## spinel cadmium aluminate, (1 0 0) slab
DFT (r2SCAN) results
remark: may be polar
surface energy σ: 1.8 J/m²

## Sc₂Zn intermetallic (space group Cmcm), (0 2 1) slab
DFT (r2SCAN) results
surface energy σ: 1.5 J/m²

## Ni9O10 (space group P-1), (120) surface
DFT (r2SCAN) results
surface energy σ: 1.1 J/m²

## MnFe₇ intermetallic (space group Im-3m), (1 1 0) slab
DFT (r2SCAN) results
surface energy σ: 2.3 J/m²

## Cs2Zn3SiP4 (space group C222), (131) surface
DFT (r2SCAN) results
surface energy σ: 0.4 J/m²

## ordered Hf₀.₇₅Ti₀.₂₅N (space group R-3m), (01-18) slab
DFT (r2SCAN) results
surface energy σ: 1.6 J/m²

## Ti₃MoGa₂ intermetallic (space group Cmmm), (0 1 0) slab
DFT (r2SCAN) results
surface energy σ: 1.7 J/m²

## CaHoV₂O₆ (calcium holmium vanadium oxide) (space group Pc), (1 1 0) slab
DFT (r2SCAN) results
remark: may be polar
surface energy σ: 1.5 J/m²

## Ti3Zn2O (space group P4132), (310) surface
DFT (r2SCAN) results
surface energy σ: 1.9 J/m²

## ZrCo6Ge6 (space group P6/mmm), (21-30) surface, no spin
DFT (r2SCAN) results
surface energy σ: 1.9 J/m²

## Sc₆Te₂Se (space group P-62m), (10-10) slab
DFT (r2SCAN) results
surface energy σ: 1.0 J/m²

## SiAsSe₃ (space group R-3), (0001) slab
r2SCAN+rVV10 results
surface energy σ: 0.1 J/m²